{"compound": "(-111) facet of monoclinic HfO2 bearing 2.3 terminal and 2.3 bridging hydroxyl (OH) groups per square nanometer", "system": "HfCl4 adsorbed on a full inhibitor layer of butanethiol (bound by BuSH + OH* → C4H9S* + H2O; 3.8 per nm²), less one molecule per cell,, slab cell with a surface area of 1.31 nm²", "method": "ωB97M-V//r2SCAN+rVV10", "remark": "not checked against measurements", "energy of molecular adsorption, with negative values meaning bound [eV]": -2.22}
{"compound": "a-SiO2 (4.1 OH/nm²)", "system": "reaction O-[C5H10F3Si]* + MoO2Cl2 → O-MoOCl2(O[C5H10F3Si])* at a full inhibitor layer of (dimethylamino)dimethyl(3,3,3-trifluoropropyl)silane (bound by SiMe2(C2H4CF3)(NMe2) + H* → SiC5H10F3* + C2H7N; 2.1 per nm²), less one molecule per cell,, slab cell with a surface area of 1.45 nm²", "method": "r2SCAN+rVV10", "remark": "one patch of a glass that a learned potential made; the slab has a lower form", "atoms-in-molecules (AIM) charge of the reacting Si atom at the transition state [e]": 3.00, "atoms-in-molecules (AIM) charge of the reacting Mo atom at the transition state [e]": 2.55}
{"compound": "bare TiN(100)", "system": "reaction LaCp3 → La(C5H5)2* + C5H5* (LaCp3 = tris(cyclopentadienyl)lanthanum), 1.16 nm² cell, gas at 10 Pa", "method": "transition-state theory on rev-vdW-DF2//r2SCAN+rVV10", "remark": "this method missed its lab check on sticking probabilities; crowded by its periodic images; the path was followed in a higher electronic state; the product can fall back, so it assumes a further step that takes 1 s; with estimated vibrations", "log10 of the net turnover frequency in s⁻¹ at 150 °C, neglecting competing reactions": -5.1, "log10 of the net turnover frequency in s⁻¹ at 250 °C, neglecting competing reactions": -6.9, "log10 of the net turnover frequency in s⁻¹ at 350 °C, neglecting competing reactions": -8.0, "log10 of the net turnover frequency in s⁻¹ at 450 °C, neglecting competing reactions": -8.8}
{"compound": "bare Cu(111)", "system": "reaction Hf(MeCp)2Me2 → Hf(MeCp)2Me* + Me* (Hf(MeCp)2Me2 = dimethylbis(methylcyclopentadienyl)hafnium) at a full inhibitor layer of butanethiol (bound by BuSH → C4H9S* + ½ H2; 6.1 per nm²), 1.48 nm² cell, gas at 10 Pa", "method": "transition-state theory on rev-vdW-DF2//r2SCAN+rVV10", "remark": "not checked against measurements; a higher saddle may lie on the way; a product has no bond to the surface, and might desorb; a surface atom is drawn up, over an unknown barrier; from a constrained structure, not a true saddle; the top may be a constrained point on the way into the layer; with estimated vibrations", "log kb (base 10, backward reaction, s⁻¹) at 250 °C": 1.0}
{"compound": "bare Ru(0001) slab", "system": "reaction [C2H3O2]* + CoCp(CO)2 → [C2H3O2]Co(C5H5)(CO)* + CO (CoCp(CO)2 = dicarbonyl(cyclopentadienyl)cobalt) at a full inhibitor layer of acetic acid (bound by AcOH → C2H3O2* + ½ H2; 7.6 per nm²), at a gas pressure of 10 Pa, in a 1.57 nm² simulation cell", "method": "transition-state theory on rev-vdW-DF2//r2SCAN+rVV10", "remark": "not checked against measurements; its electronic state is in doubt; with estimated vibrations", "Ea(from adsorbed state, 250 °C) in the Arrhenius rate law [eV]": 2.36, "base-10 logarithm of the unimolecular rate constant from the adsorbed state in s⁻¹ at 250 °C": -11.1, "log kb (base 10, backward reaction, s⁻¹) at 250 °C": 9.8, "base-10 logarithm of the reactive sticking coefficient, 250 °C": -25.8}
{"compound": "native cobalt oxide, modelled as wurtzite CoO(0001) with 5.7 bridging OH/nm²", "system": "reaction C4H9O3P* + H* + H2O → BuPO3H2 + OH* at a full inhibitor layer of butylphosphonic acid (bound by BuPO3H2 → PC4H10O3* + H*; 2.8 per nm²), slab cell with a surface area of 1.40 nm²", "method": "rev-vdW-DF2//r2SCAN+rVV10", "remark": "r2SCAN+rVV10 missed its lab check on layers' densities and losses; a higher saddle may lie on the way; an unconfirmed saddle; includes a rearrangement of the surface; this method nearly closes the oxide's gap", "activation barrier relative to the adsorbed state [eV]": 1.28}
{"compound": "bare W(110) slab", "system": "reaction [C4H9S]* + SiH3(NiPr2) → NiPr2* + [C4H9S]SiH3 (SiH3(NiPr2) = (diisopropylamino)silane) at a full inhibitor layer of butanethiol (bound by BuSH → C4H9S* + ½ H2; 6.1 per nm²), less one molecule per cell,, slab cell with a surface area of 1.48 nm²", "method": "optB88-vdW//r2SCAN+rVV10", "remark": "not checked against measurements; from a constrained structure, not a true saddle; the reference layer relaxed to a lower form", "TS energy relative to separated reactants [eV]": 2.64, "activation barrier relative to the adsorbed state [eV]": 3.33}
{"compound": "amorphous Si3N4 with 4.3 NH2 and 4.3 NH per nm², carrying the product of N-H* + CoCp2 → N-Co(C5H5)* + CpH", "system": "H2 adsorbed, at a gas pressure of 10 Pa, in a 1.16 nm² simulation cell", "method": "transition-state theory on HSE06-D3(BJ)//r2SCAN+rVV10", "remark": "not checked against measurements; a bond of the adsorbed molecule is much longer than in the gas; includes a rearrangement of the surface; one patch of a glass that a learned potential made; the precursor's own reaction is doubtful; the reference surface relaxed to a lower form; the slab has a lower form", "log10 θ_mol,eq (fractional, non-reactive) at 250 °C": -8.4}